When a neutral missing Mo atom (V_{Mo}) (site 3 of 3) in WMo3N2 in P-4m2 (24-atom cell) is calculated with mBEEF, the mean density of states in a window of roughly ±0.4 eV centred on E_F is 0.534 states/eV per atom.
When Cd substituting for V in rutile VO2 in P42/mnm (1 in 8) is calculated with DFT (PBEsol), the mean density of states in a window of roughly ±0.4 eV centred on E_F is 0.449 states/eV per atom, the spin polarization P close to the Fermi level is 62.74 %, the total spin magnetic moment of the cell is 4.997 Bohr magnetons and the largest on-site spin moment is 0.968 Bohr magnetons.
When a neutral Pt vacancy in La2YPt2 in P4/mbm (30-atom cell) is calculated with r2SCAN meta-GGA, the mean density of states in a window of roughly ±0.4 eV centred on E_F is 0.955 states/eV per atom.
We ran vdW-DF-cx on Rb2VCl5Br in I4mm and found that its mean density of states in a window of roughly ±0.4 eV centred on E_F is 0.447 states/eV per atom, its spin polarization P close to the Fermi level is 99.54 % and its largest on-site spin moment is 1.028 Bohr magnetons.
When V3W3Mo in P-1 is calculated with r²SCAN+SOC, the mean density of states in a window of roughly ±0.4 eV centred on E_F is 0.712 states/eV per atom.
We ran r²SCAN+rVV10 on TiCo2Ni in P4/mmm (remark: doubtful) and found that its mean density of states in a window of roughly ±0.4 eV centred on E_F is 0.519 states/eV per atom, its spin polarization P close to the Fermi level is -82.98 % and its largest on-site spin moment is 1.337 Bohr magnetons.
We ran r²SCAN+SOC on Ni3Bi2Se2 in I2_13 and found that its mean density of states in a window of roughly ±0.4 eV centred on E_F is 0.397 states/eV per atom.
We ran DFT (PBEsol) on a neutral Hf self-interstitial (Hf_{i}) in HfFeGe in P4/nmm (24-atom cell) (remark: doubtful: the average over energy may be far from the value at the Fermi level itself, and can even change the other way) and found that its mean density of states in a window of roughly ±0.4 eV centred on E_F is 0.709 states/eV per atom.
When a Br atom occupying a Cl lattice site (Br_{Cl}) in AmOCl in P4/nmm (1 in 8) is calculated with PBEsol+SOC (remark: doubtful), the mean density of states in a window of roughly ±0.4 eV centred on E_F is 1.035 states/eV per atom.
When a neutral missing Se atom (V_{Se}) (site 1 of 4) in Ta3ReSe8 in Imm2 (24-atom cell) is calculated with r²SCAN+rVV10, the mean density of states in a window of roughly ±0.4 eV centred on E_F is 0.436 states/eV per atom.
We ran r2SCAN meta-GGA on an In atom occupying an Al lattice site (In_{Al}) (14-fold site) in ScTiNi4Al2 in P4/mmm (1 in 8) and found that its mean density of states in a window of roughly ±0.4 eV centred on E_F is 0.637 states/eV per atom.
When substitutional Mn (Mn_{Nb}) in Nb (1 in 54) is calculated with r2SCAN meta-GGA, the mean density of states in a window of roughly ±0.4 eV centred on E_F is 1.317 states/eV per atom.
When AuSn2Sb in R-3m is calculated with r²SCAN+SOC, the mean density of states in a window of roughly ±0.4 eV centred on E_F is 0.420 states/eV per atom.
We ran r2SCAN meta-GGA on Mg3Au12In in P4/mmm and found that its mean density of states in a window of roughly ±0.4 eV centred on E_F is 0.305 states/eV per atom.
When Pd6AlSn2 in P-62m is calculated with DFT (PBEsol), the mean density of states in a window of roughly ±0.4 eV centred on E_F is 0.328 states/eV per atom.
We ran MS0 on Y4AlS3 in Cmmm and found that its mean density of states in a window of roughly ±0.4 eV centred on E_F is 0.333 states/eV per atom.
We ran optB88-vdW on Ti9Ta2Pd16 in Fmm2 (far pair) and found that its mean density of states in a window of roughly ±0.4 eV centred on E_F is 0.832 states/eV per atom.
We ran r2SCAN meta-GGA on MnPt4Co4 in I4/mmm and found that its mean density of states in a window of roughly ±0.4 eV centred on E_F is 0.792 states/eV per atom, its spin polarization P close to the Fermi level is -43.11 % and its largest on-site spin moment is 3.846 Bohr magnetons.
When Nb substituting for Zr in Mg3Zr2 in R-3m (1 in 14) is calculated with r2SCAN meta-GGA, the mean density of states in a window of roughly ±0.4 eV centred on E_F is 0.732 states/eV per atom.
When a S atom occupying a Se lattice site (S_{Se}) in Hf5Se4 in I4/m (1 in 12) is calculated with HSE06 hybrid DFT, the mean density of states in a window of roughly ±0.4 eV centred on E_F is 0.361 states/eV per atom.
We ran DFT-LDA on an Al atom occupying a Co lattice site (Al_{Co}) (site 3 of 4) in FeCo7 in P-6m2 (3.57% Al) and found that its mean density of states in a window of roughly ±0.4 eV centred on E_F is 1.305 states/eV per atom, its spin polarization P close to the Fermi level is -28.12 %, its total spin magnetic moment of the cell is 49.15 Bohr magnetons and its largest on-site spin moment is 2.177 Bohr magnetons.
When an Au atom occupying a Hf lattice site (Au_{Hf}) (6-fold site) in Hf3Ge2 in P4/mbm (1 in 18) is calculated with r²SCAN+D3(BJ)-ATM, the mean density of states in a window of roughly ±0.4 eV centred on E_F is 0.532 states/eV per atom.
We ran HISS on a Sn atom occupying an In lattice site (Sn_{In}) (next to 4 In, 4 Mg and 4 Y) in Mg2YIn3 in C2/m (1 in 18) and found that its mean density of states in a window of roughly ±0.4 eV centred on E_F is 0.325 states/eV per atom.
We ran r2SCAN meta-GGA on an As atom occupying an Al lattice site (As_{Al}) in tetragonal Pt3Al in P4/mbm (1 in 8) and found that its mean density of states in a window of roughly ±0.4 eV centred on E_F is 0.482 states/eV per atom.